DFT results

* cubic MnCoPtAl (F4̄3m, #216), point defect Va_Al (q = 0), 32-atom cell, from the pure elements: DFT-r2SCAN E_f 4.25 eV
* (112̄0) rhombohedral Sc₄Au₂CuGa surface (R3̄m, #166), 4.7 Å film: DFT-HSE06 E_vac − EF 3.76 eV
* tetragonal La₄SnPb₃O₄ (I4mm, #107): DFT-r2SCAN atomic volume 24.1 A^3/atom
* monoclinic HgIn₂Se₂Te₂ (C2, #5), point defect Ga_In (site 1 of 2), 1 in 10: r²SCANh+SOC calculated widest gap in the density of states around EF 1.239 eV, calculated electronic gap between occupied and empty levels 1.239 eV
* orthorhombic IrCuAl₂ (Cmme, #67): rev-vdW-DF2 (remark: doubtful: it includes the strain energy of another functional's geometry) formation energy -0.63 eV per atom
* (112̄0) rhombohedral ordered ZnSe₀.₆Te₀.₄ surface (R3m, #160), 4.1 Å film: DFT-HSE06 calculated bandgap 3.31 eV
* (100) tetragonal BaAu₂InSn surface (I4̄m2, #119), 6.9 Å film: DFT-r2SCAN surface formation energy 0.71 J/m2
* GdCuS2 (P21/c), (110) surface, 9.3 Å film: HSE12s total magnetic moment per atom 1.75 μB/atom
* tetragonal Pd₅Zn₄Al (P4/mmm, #123): DFT-r2SCAN atomic volume 14.0 A^3/atom
* orthorhombic Cr₅Mn (Cmmm, #65): DFT (LDA) mean density of states in a window of roughly ±0.4 eV centred on EF 1.098 states/eV per atom
* monoclinic ordered SrS₀.₂₅Se₀.₇₅ (P2/c, #13), point defect Va_S (q = 0), 32-atom cell, from the pure elements: DFT-PBEsol E_f 4.82 eV
* cubic Rb₂OsF₆ (Fm3̄m, #225): DFT-PBEsol formation energy -2.25 eV per atom
* rhombohedral BaSr₂Ru₃O₉ (R3m, #160): DFT-HSE06 (remark: doubtful) calculated bandgap 0.67 eV
* LiP (P21/c), Te substituting for P (4-fold site), 1 in 32: MS1 total spin magnetic moment of the cell 0.999 μ_B, largest atomic spin magnetic moment 0.219 μ_B
* tetragonal MnGe₂ (I4/mcm, #140), point defect Zn_Mn, 1 in 8: r²SCAN+rVV10 (remark: doubtful: the cells may differ in a second way, such as a distortion that only some of them made, so their differences needn't come from the stated change) mean density of states in a window of roughly ±0.4 eV centred on EF 0.396 states/eV per atom, spin polarisation of the electronic states near the Fermi level -18.27 %, total spin magnetic moment of the cell 13.64 μ_B, largest atomic spin magnetic moment 3.381 μ_B
* IrCo7 (R-3m): DFT-PBEsol mean density of states in a window of roughly ±0.2 eV centred on EF 1.266 states/eV per atom, spin polarisation of the electronic states near the Fermi level -47.00 %, modulus of rigidity (Hill average) 123.2 GPa, aggregate Young's modulus Y (VRH) 316.2 GPa, C11 452.7 GPa, C12 165.4 GPa
* tetragonal Pt₁₂Pd₃Ga (P4/mmm, #123), point defect Va_Pt (q = 0) (site 2 of 5), 32-atom cell: DFT-r2SCAN average outward relaxation of the first-neighbor shell around the defect -0.057 angstrom, largest atomic shift in the host crystal 0.093 angstrom
* (110) tetragonal Co₃Pt₂Al surface (P4/mmm, #123), 7.6 Å film: r²SCAN+rVV10 total magnetic moment per atom 1.00 μB/atom
* L12 TiIr3 (Pm-3m), Lu substituting for Ti, 1 in 8: vdW-DF2 mean density of states in a window of roughly ±0.4 eV centred on EF 0.797 states/eV per atom
* (001) monoclinic Al₂Ge₂O₇ surface (C2/c, #15), 4.6 Å film: SCAN EA 2.96 eV
* monoclinic Sc₃Te₂S₂ (C2/m, #12): r²SCAN+SOC (remark: doubtful: it includes the strain energy of another functional's geometry) formation energy -1.82 eV per atom
* (112̄0) hexagonal PtPd surface (P6̄m2, #187), 12.2 Å film: r²SCAN+SOC E_vac − EF 5.03 eV
* AuPS₂, point defect S_P (q = 0) in a sheet, 32-atom cell: DFT-HSE06 (remark: doubtful) EA 5.28 eV
* (110) tetragonal Hf₅TaFe₄ surface (P4/mmm, #123), 8.8 Å film: SOGGA calculated bandgap 0.00 eV